Calculated properties

trigonal ordered Ba₀.₅Sr₀.₅Ga₁.₅Al₀.₅ [P3m1], La-for-Sr substitution (La_Sr), 1-in-4 replacement by revPBE (remark: doubtful: it includes the strain energy of another functional's geometry) → substitutional energy -0.45 eV
rhombohedral ScSbSeTe₂ [R3m], 2D form, 2-layer by rVV10 → cleavage energy 0.46 J/m²
monoclinic HfTaTe₄ [P2/m] by LDA → density of states within about 0.2 eV of the Fermi energy 0.509 states/eV per atom
hexagonal TaNb₂N₃(10-10) [P-62m], film 13.4 angstroms in thickness by PBEsol → density of states within about 0.2 eV of the Fermi energy 0.376 states/eV per atom
cubic ordered Mg₀.₅Cd₀.₅Ga₂O₄ [F-43m] by PBEsol → cell volume per atom 11.0 A^3/atom
orthorhombic ordered SnGe₀.₅Si₁.₅N₄ [Imm2], Al-for-Si substitution (Al_Si) (4-fold site), 1-in-6 replacement by PET-OMat-S (machine-learned potential) → substitutional energy -0.11 eV
BiSbTe3 [P2/m], sheet, 2 layers by PBE+D3(BJ) → mean nearest-neighbor separation 3.038 Å, height difference Δz between the highest and lowest atoms 17.59 Å, average interlayer spacing 10.09 Å
rutile HfO₂(001) [P4₂/mnm], film 4.8 angstroms in thickness by PBE → calculated bandgap energy 2.64 eV; vs observed: bulk HfO2 (amorphous): band gap = 5.7 eV (electron energy loss spectroscopy)
HfZrMo2C4 [C2/m], (010) surface, 6.3 Å film by PET-MAD-S 1.6 (machine-learned potential) → surface energy 2.88 J/m²
Bi2Te3 [R-3m] by r2SCAN+D4 → calculated bandgap energy 0.46 eV; vs observed: band gap = 0.15 eV (tellurobismuthite)
W₂TaMoSe₈, 2D form by PBEsol → mean nearest-neighbor separation 2.532 Å, height difference Δz between the highest and lowest atoms 3.367 Å, a 6.608 Å, unit-cell parameter b 11.45 Å, average nearest-neighbor distance around Mo (CN = 6) 2.531 Å, average nearest-neighbor distance around Ta (CN = 6) 2.557 Å
CrNbSe₃S, 2D form by HSEsol → calculated bandgap energy 0.00 eV
scheelite-type ZrGeO₄(001), film 10.5 angstroms in thickness by PBEsol → mean nearest-neighbor separation 1.844 Å, film thickness t from the outermost nuclear positions 9.693 Å, minimum interatomic distance 1.792 Å
cubic Mo [Im-3m], substitutional Pb dopant (Pb_Mo), 1-in-32 replacement by PBE (remark: doubtful) → substitutional energy 2.13 eV
monoclinic ordered Ga₀.₂₅Al₀.₇₅N(010) [Cm], film 4.7 angstroms in thickness by PBEsol → VBM depth below vacuum 5.48 eV
hexagonal close-packed Li by RPBE → density of states within about 0.2 eV of the Fermi energy 0.491 states/eV per atom, mean carrier speed at the Fermi energy 7.734 10⁵ m/s
monoclinic HfSn₂Se₆ [C2/m], 2D form, 1L by PBE+D3(BJ) → mean nearest-neighbor separation 2.702 Å, height difference Δz between the highest and lowest atoms 3.215 Å, a 3.793 Å, unit-cell parameter b 19.81 Å
Ti3GeO8 [C2/m] by MACE-MPA-0 (machine-learned potential) → cell volume per atom 10.4 A^3/atom
orthorhombic PdSi(001), film 9.1 angstroms in thickness by PBE → density of states at the Fermi level 0.582 states/eV per atom
monoclinic ordered In₀.₄Ga₀.₄Al₀.₂Sb [C2], Si-for-Ga substitution (Si_Ga) (site 2 of 2), 1-in-6 replacement by r²SCAN → substitutional energy 1.59 eV
KRbAgAlF6 [F-43m], neutral K vacancy, 40-atom cell, from the pure elements by PBE (remark: doubtful: it includes the strain energy of another functional's geometry) → formation energy 4.45 eV
Al3AsSb2 [P3m1] by MACE-MPA-0 (machine-learned potential) → bulk modulus K 57 GPa
cubic NbNiSi [F-43m], Co-for-Ni substitution (Co_Ni), 12.5% Co-doped by LDA (remark: doubtful) → density of states within about 0.4 eV of the Fermi energy 0.750 states/eV per atom
monoclinic BiGaO₃(001) [C2/m], film 13.8 angstroms in thickness by PBE → surface energy 0.33 J/m²
cubic IrSi₂ [Fm-3m], neutral native Ir interstitial (Irᵢ), silicon-rich, 48 atoms/cell by r²SCAN → formation energy 1.94 eV
bcc In(111), film 10.7 angstroms in thickness by PBEsol → density of states within about 0.2 eV of the Fermi energy 0.521 states/eV per atom
hexagonal TaN [P6₃/mmc] by MACE-MPA-0 (machine-learned potential) → heat of formation -1.11 eV per atom; vs observed: TaN (phase not stated): formation enthalpy = -59 kcal/mol (298 K)
monoclinic Cu₃In₂AlO₆(100) [C2/m], film 15.2 angstroms in thickness by PBEsol → surface energy 1.24 J/m²
SnHfO3 [R-3], sheet, 1 layer by rev-vdW-DF2 → VBM depth below vacuum 5.67 eV
SrHfO3 [Pnma] by SevenNet-0 (machine-learned potential) → cell volume per atom 13.9 A^3/atom
B3 AlAs, neutral Li interstitial (Liᵢ), arsenic-rich, 32 atoms/cell by PBE → formation energy 0.50 eV
rhombohedral ordered Ga₀.₆Al₀.₄P(11-20) [R3m], film 3.9 angstroms in thickness by PET-OMat-S+D3(BJ) (machine-learned potential) → surface energy 0.89 J/m²